## gas-phase reaction GaCl2(NH2) → GaCl(NH2) + Cl
PBE0-D3(BJ) results
Ga-Cl distance to the leaving ligand in the reactant: 2.115 Å
total Wiberg-Mayer bond order to the leaving ligand: 0.97
relaxed force constant of the bond that breaks: 256 N/m
Bader charge on the leaving ligand in the reactant: -0.58 e
electronic dissociation energy to unrelaxed fragments: 428 kJ/mol